Computed values

* rhombohedral CaAu2Al(11-20) surface (R-3m), 4.5 Å film: r²SCAN+D3(BJ)-ATM surface energy 1.04 J/m2
* monoclinic La6SiGe2Se3 (C2/m), neutral Ge vacancy, 36-atom cell, from the pure elements: r²SCAN formation energy 2.01 eV
* rhombohedral Rh3Co4(11-20) surface (R-3m), 3.9 Å film: r²SCAN work function 4.41 eV
* SnHgSe2 (R3m): PET-MAD-S 1.6+D3(BJ) (machine-learned potential) volume 29.8 Å³/atom
* orthorhombic CaTi2IrO8 (Cmmm), neutral O self-interstitial, 24-atom cell, from the pure elements: SevenNet-0 (machine-learned potential) (remark: doubtful) formation energy 0.62 eV
* Cu3Sn (P63/mmc), (0001) surface, 4.2 Å film: GGA-PBEsol work function 4.47 eV
* monoclinic Ge3Se4 (C2/m): HSE density of states within about 0.2 eV of the Fermi level 0.285 states/eV per atom
* rock-salt tantalum carbide: HSE density of states within about 0.4 eV of the Fermi level 0.255 states/eV per atom
* WRu3 (I4/mmm), (100) surface, 7.6 Å film: HSE12 density of states within about 0.2 eV of the Fermi level 0.679 states/eV per atom
* orthorhombic Cd6SSe5 (Cmmm): r²SCAN formation energy -0.67 eV/atom
* trigonal RbGeSbBr6(11-20) surface (P312), 7.2 Å film: PBEsol+D3(BJ) (remark: doubtful: it includes the strain energy of another functional's geometry) surface energy 0.22 J/m2
* monoclinic Co2P2O7 (cobalt pyrophosphate) (P21/c): HSE (remark: not the ground state) theoretical widest gap near the Fermi level 4.790 eV, theoretical gap between filled and empty levels 4.790 eV, largest spin moment on one atom 2.703 μB
* monoclinic Tc2P3 (C2/m), neutral Tc vacancy (6-fold site), 30-atom cell: r²SCAN+rVV10 density of states within about 0.4 eV of the Fermi level 0.326 states/eV per atom
* Heusler TaCo2Al: PBEsol+DMFT largest lasting moment of a d shell in the paramagnet 0.489 μB, largest instantaneous moment of a d shell 1.455 μB
* tetragonal Al5P4Sb (I-4): r²SCAN (remark: doubtful) mean electron effective mass 0.32 m_e
* tetragonal LaMn2Al2C (P4/mmm), neutral La vacancy, 24-atom cell: GGA-PBEsol density of states within about 0.4 eV of the Fermi level 0.609 states/eV per atom, spin polarisation near the Fermi level -26.92 %, largest spin moment on one atom 1.077 μB
* monoclinic Au6Ag2Zn3 (C2/m): HISS theoretical band gap 0.00 eV
* cubic BaCd(110) surface (Pm-3m), 8.8 Å film: HSE (remark: doubtful: it includes the strain energy of another functional's geometry) surface energy 0.43 J/m2
* monoclinic Mn6Sn2CN (C2/m): HSE (remark: doubtful: it relaxed to a cell whose proportions differ from the given one's by over 8%) theoretical band gap 0.00 eV
* hexagonal Au5Al(10-10) surface (P-62m), 17.2 Å film: HSE work function 4.75 eV
* hexagonal Hf6GaBi2(10-10) surface (P-62m), 19.7 Å film: HSE work function 3.76 eV
* tetragonal LiAgAl2Se4 (I-4): BEEF-vdW mean electron effective mass 0.20 m_e
* SrO2 (Cmcm): mBEEF theoretical widest gap near the Fermi level 3.139 eV, theoretical gap between filled and empty levels 3.139 eV
* trigonal LaCuS2(11-20) surface (P3m1), 12.1 Å film: TASK theoretical band gap 2.16 eV